{"compound": "Ca5Mg2Sr4", "space_group": "P2/m", "method": "r2SCAN", "NN Mg–Mg separation [angstrom]": 3.47, "Sr–Mg nearest-neighbor distance [angstrom]": 3.61, "Ca–Mg nearest-neighbor distance [angstrom]": 3.62, "NN Ca–Ca separation [angstrom]": 3.72}
{"compound": "GaMnPdPt", "space_group": "I-4m2", "method": "r2SCAN", "plasma frequency ω_p [eV]": 4.52, "r.m.s. Fermi speed [×10⁵ m/s]": 6.51, "product of electrical resistivity ρ and carrier mean free path λ [×10⁻¹⁶ Ω m²]": 16.4, "ħω_p,min [eV]": 2.66, "maximum plasma frequency [eV]": 5.20, "resistivity × MFP along the best axis [×10⁻¹⁶ Ω m²]": 12.7}